## cobalt disilicide [Fm$\bar{3}$m, No. 225], zinc incorporated on the silicon sublattice
RPBE on r²SCAN geometries results
remark: not checked against measurements
solution energy of Zn relative to bulk Zn and bulk Si: 1.21 eV

## an extra Pt atom in amorphous Ru50Ti50, relaxed from the largest voids, mean over sites
DFT-r2SCAN results
remark: not checked against measurements; a learned potential made the glass; the glass settled further at some sites
incorporation energy with respect to bulk Pt: -1.00 eV

## tantalum nitride [P$\bar{6}$m2, No. 187], rhenium interstitial defect
DFT-r2SCAN results
remark: not checked against measurements
heat of solution of Re from bulk rhenium: 13.96 eV

## MoSi2 [I4/mmm], Mg on Mo's site
DFT-r2SCAN results
remark: not checked against measurements; may not be converged with the cell's size
solution energy of Mg relative to bulk Mg and bulk Mo: 3.61 eV

## an extra Zn atom in amorphous Si2N2O, charge +2, Fermi level at mid-gap, mean over cells' lowest sites
PBEsol on r²SCAN geometries results
remark: not checked against measurements; a learned potential made the glass; the guest binds to a flaw of the glass in some cells
incorporation energy with respect to bulk Zn: 2.17 eV
solution energy with a gas-phase Zn atom as reference: 0.59 eV

## Mo3Si [Pm-3n], Y on Mo's site
RPBE on r²SCAN geometries results
remark: not checked against measurements
solution energy of Y relative to bulk Y and bulk Mo: 1.72 eV

## Zr [P63/mmc], In on Zr's site
optB86b-vdW on r²SCAN geometries results
remark: not checked against measurements
heat of solution of In from bulk indium: -0.72 eV

## hafnium diboride [P6/mmm, No. 191], chromium incorporated on the hafnium sublattice
RPBE on r²SCAN geometries results
remark: not checked against measurements; may not be converged with the cell's size
solution energy of Cr relative to bulk Cr and bulk Hf: 3.04 eV

## vanadium nitride [P$\bar{6}$m2, No. 187], zinc incorporated on the nitrogen sublattice
DFT-r2SCAN results
remark: not checked against measurements; a structure wasn't relaxed in its final electronic state
dissolution energy of Zn with bulk Zn and N$_2$ as reference states: 9.38 eV

## densified a-SiO$_2$ with one extra Mo atom, q = +3, midgap Fermi level, mean over the most stable site in each supercell
PBEsol on r²SCAN geometries results
remark: not checked against measurements; the glass is a bond-switching model
incorporation energy with respect to bulk Mo: 7.07 eV
solution energy with a gas-phase Mo atom as reference: -0.05 eV

## an extra Li atom in amorphous W39Si23N38, relaxed from the largest voids, mean over sites
RPBE on r²SCAN geometries results
remark: not checked against measurements; a learned potential made the glass; the glass settled further at some sites
incorporation energy with respect to bulk Li: -1.12 eV

## zirconium nitride [Fm$\bar{3}$m, No. 225], cadmium incorporated on the zirconium sublattice
PBEsol on r²SCAN geometries results
remark: not checked against measurements
solution energy of Cd relative to bulk Cd and bulk Zr: 5.01 eV

## Ti2AlC [P63/mmc], Na on Ti's site
DFT-r2SCAN results
remark: not checked against measurements; a structure wasn't relaxed in its final electronic state
solution energy of Na relative to bulk Na and bulk Ti: 4.48 eV

## molybdenum monocarbide [P$\bar{6}$m2, No. 187], bismuth incorporated on the molybdenum sublattice, rich limits from the elemental reference phases or the onset of spontaneous vacancy formation, neglecting secondary compound phases
RPBE on r²SCAN geometries results
remark: not checked against measurements
solution energy of Bi under Mo-rich conditions, relative to bulk Bi: 7.56 eV
solution energy of Bi under C-rich conditions, relative to bulk Bi: 7.19 eV

## amorphous Ga$_2$O$_3$ network, one N2 molecule, most stable site in a single supercell, center 2.56 Å from the nearest unperturbed host atom, shortest guest–host distance d(N–O) = 2.57 Å
r²SCAN+rVV10 results
remark: not checked against measurements; a learned potential made the glass
incorporation energy E$_{inc}$ (free-gas reference, negative means bound): 0.17 eV
change in zero-point energy on dissolution: 0.05 eV

## gold [Fm$\bar{3}$m, No. 225], copper at a substitutional site
optB86b-vdW on r²SCAN geometries results
remark: not checked against measurements
heat of solution of Cu from bulk copper: 0.00 eV